hydroxylated monoclinic HfO2(-111) with terminal and bridging OH densities of 2.3 and 2.3 nm⁻² respectively, band of the skeletal bend at C bonded to Mo and O (mixed with the skeletal bend at Mo bonded to five C and O; the 2nd highest in wavenumber of 3 such; one mode per cell) at the reacting site after the step Mo(CO)6 → Mo(CO)5* + CO, 1.3 nm² cell
functional: PBEsol
remark: such values missed their lab check in r2SCAN+rVV10; the product may have lower forms
harmonic frequency: 460 cm^-1

cubic diamond (carbon), substitutional oxygen atom (O(C)), neutral, 2 unpaired electrons, 1e20 defects/cm³
functional: HSE06 (partly with r2SCAN force constants) + T-matrix and Boltzmann transport
remark: the same calculation in r2SCAN missed its lab check; leaves out scattering by the defect's spin or reorientation; from a small supercell, whose images affect the defect strongly
average phonon-defect scattering rate at 4 THz: 0.27 ns⁻¹
average phonon-defect scattering rate at 6 THz: 1.6 ns⁻¹
average phonon-defect scattering rate at 8 THz: 6.5 ns⁻¹
average phonon-defect scattering rate at 12 THz: 120 ns⁻¹
average phonon-defect scattering rate at 16 THz: 150 ns⁻¹
average phonon-defect scattering rate at 24 THz: 110 ns⁻¹

fragmentation of an isolated TiO(OH)2 molecule into TiO(OH)⁻ and OH upon electron attachment
functional: PBE0-D3(BJ)//ωB97X-D3(BJ)
remark: not checked against measurements; a ground state's spin is unsure
minimum energy thermochemically required for the reaction at 0 K: 3.97 eV

gas-phase reaction CH3CH(CH3)NCHCHO → CH3CHNCHCHO + CH3
functional: PBE0-D3(BJ)
enthalpy of reaction at 298 K: 273.0 kJ/mol
entropy change of the reaction at 298 K and 1 bar: 172 J/(mol K)

amorphous In-Ga-Zn oxide (In:Ga:Zn = 4:1:1), Ga atom (bonded to 5 O; 3.86 Å from the defect) at interstitial H (charge +1; as a hydroxyl; nearest metals Zn at 2.5 Å, In at 2.6 Å, Ga at 2.6 Å, In at 2.7 Å and In at 3.0 Å)
functional: r²SCAN
remark: not checked against measurements; a learned potential made the glass; without the cell's charged background, about 0.2 eV higher per unit of positive charge; with the core hole its sign may differ
Ga 1s XPS binding energy shift (initial-state approximation) referenced to the mean of all Ga sites in the defect-free film: -0.17 eV
initial-state Ga 1s core-level shift (CLS) from the same atom's binding energy in the pristine structure: -0.15 eV

pristine Au(111), ordered monolayer of the carboxylic acid C9H18O2 (R-COOH → RCOO* + ½ H2, R = octyl), 3.92 molecules per nm², 2 per cell
functional: optB88-vdW on rev-vdW-DF2 geometries
remark: this kind of calculation missed its lab check; such changes were mostly too negative; noisy by about 0.05 eV; without the herringbone reconstruction
ΔWF upon coating: -0.84 eV

Al(N)3 dangling-bond defect near the interfaces of Si3N4 with the polar faces of Al0.25Ga0.75N, 0.7 Å into the Al0.25Ga0.75N from interface 1, the metal face, (0001), of Al0.25Ga0.75N against Si3N4, total charge +1, reaction: Al-H + H on an anion → bare Al + H2
functional: HISS
remark: one path at one site in one model; not checked against measurements
energy of the initial configuration referenced to the lone neutral dangling bond, a free H2 molecule and a hole at the Al0.25Ga0.75N VBM: -4.50 eV
E_TS relative to isolated DB⁰ + H2(g) + h⁺ at the Al0.25Ga0.75N VBM: -3.35 eV
E_final − [E(isolated DB⁰) + E(H2, gas) + E(h⁺ at Al0.25Ga0.75N VBM)]: -3.54 eV

gas-phase dissociation Mo(cod)(CO)4⁺ → Mo(CO)4 + cod⁺, cod: 1,5-cyclooctadiene
functional: ωB97M-V//ωB97X-D3(BJ)
remark: not checked against measurements; far from the other functionals
reaction energy for dissociation at 0 K: 4.10 eV

WO3 (P21/c), In on W's site
functional: r²SCAN
number of unpaired electrons in the +1 charge state: 0.0
number of unpaired electrons in the 0 charge state: 1
number of unpaired electrons in the -1 charge state: 0.0
number of unpaired electrons in the -3 charge state: 0.0

β-Si3N4(0001) with 6.0 OH per nm² and 6.0 NH per nm², after exchanging 4.0 OH per nm² for F, reaction OH(surface) + 1/2 F2(g) → F(surface) + 1/2 O2(g) + 1/2 H2(g), 1.50 nm² cell
functional: HSE06//r2SCAN+rVV10
remark: not checked against measurements; the starting surface has a lower form
coverage-averaged reaction energy, 0 → this coverage: -0.70 eV

clean C54-TiSi2(001), reaction HfCl4 → HfCl3* + Cl* at a full inhibitor layer of bis(dimethylamino)dimethylsilane (bound by SiMe2(NMe2)2 → SiC4H12N* + C2H6N*; 1.3 per nm²), less one molecule per cell,, 1.57 nm² cell, gas at 10 Pa
functional: transition-state theory on r2SCAN+rVV10
remark: not checked against measurements; no saddle was found; the products lie above the transition state; the slab has a lower form; with estimated vibrations
log10 of the site-normalized forward reaction rate in s⁻¹ at 250 °C, treating the reaction as irreversible: 4.1

bare W(100) surface, one impact of a neutral 15 eV He atom, incident along the normal, on a line that passes 1.41 Å from W at the top and 1.74 Å from W at the top, slab at 0 K, depths below the host's highest atom, negative above it
functional: r2SCAN molecular dynamics
remark: one trajectory, not a mean
rise in potential energy 17.5 fs into the simulation: 14.50 eV
rise in potential energy 18.6 fs into the simulation: 12.21 eV
rise in potential energy 25.7 fs into the simulation: 4.76 eV
rise in potential energy 31.4 fs into the simulation: 0.92 eV
rise in potential energy 34 fs into the simulation: 0.63 eV
rise in potential energy 39.2 fs into the simulation: 0.67 eV

LN (R3c, #161), LiNbO3-type structure, in tension along [10-11], other stresses relaxed
functional: r²SCAN
remark: the structure may change to another form before the highest stress; past the first instability in r2SCAN
Li-O bond length (most elongated bond of this type) under a tensile strain of 10%: 2.581 Å
Li-O bond length (most elongated bond of this type) under a tensile strain of 11.2%: 2.734 Å
Li-O bond length (most elongated bond of this type) under a tensile strain of 12.5%: 2.870 Å
Li-O bond length (most elongated bond of this type) under a tensile strain of 15%: 3.068 Å
Li-O bond length (most elongated bond of this type) under a tensile strain of 17.5%: 3.243 Å
Li-O bond length (most elongated bond of this type) under a tensile strain of 20%: 3.341 Å

amorphous InGaZnO4 (cooled at 270 K/ps), metal atom (of those within 4 Å) whose 1s level changes most at interstitial H (charge +1)
functional: HSE06 on r2SCAN geometries
remark: such values missed their lab check, which had only other elements; a learned potential made the glass; some sites include a lasting rearrangement of the glass
mean absolute nuclear quadrupole coupling constant C_Q of indium-115 across 8 sites where that atom is indium: 239 MHz
lower end of the range of ¹¹⁵In C_Q magnitudes at 8 indium sites: 93 MHz
maximum magnitude of the ¹¹⁵In quadrupolar coupling constant C_Q over 8 In sites: 336 MHz
site-to-site variation in the absolute ¹¹⁵In quadrupole coupling constant C_Q (1σ, 8 indium sites): 86 MHz
mean abs(C_Q) of ¹¹⁵In bonded to 5 O (3 sites): 212 MHz
mean abs(C_Q) of ¹¹⁵In bonded to 6 O (4 sites): 252 MHz

rhodium metal (Fm-3m, #225), self-supporting film (orientation (110), thickness 0.67 nm), 5 atomic layers, with 9.8 O atoms/nm² adsorbed in an ordered layer on the top face
functional: r²SCAN
remark: magnetic here, unlike the bulk, perhaps spuriously; functionals differ widely on its moments
density of states at the Fermi energy per conductor atom: 1.30 states/(eV atom)

dissociative electron attachment to gas-phase SnCl3(OSiH3) yielding SnCl2(OSiH3)⁻ + Cl
functional: PBE0-D3(BJ)//ωB97X-D3(BJ)
remark: not checked against measurements
minimum energy thermochemically required for the reaction at 0 K: -0.43 eV